Computed values

Compound  Space group  Theory  V/N [Å³/atom]
Ni2SbTe  #187  DFT (PBEsol)  17
Li2CdSiTe2S2  #5  DFT (r2SCAN)  25